Ca2In4S5O3 (space group Cm) by r2SCAN => V/N 19.4 Å3/atom
Hf3Te2 (space group I4/mmm), uniaxially strained by +3% along [100] by rVV10 => V/N 25.9 Å3/atom
Au4In2SnBi3Sb2 (space group I-42m) by r2SCAN => V/N 26.6 Å3/atom
TaVB4 (space group P6/mmm), superlattice with a 1 + 1 repeat by vdW-DF-cx => V/N 8.4 Å3/atom
NiAuIn (space group Imma), uniaxially strained by +3% along [010] by r2SCAN => V/N 18.5 Å3/atom
TiTa (space group P21/m) by EAM (force field) => V/N 17.9 Å3/atom
MgZr2Zn (space group P4mm) by r2SCAN => V/N 20.5 Å3/atom
NiAg4 (space group I4/m) by WC => V/N 15.6 Å3/atom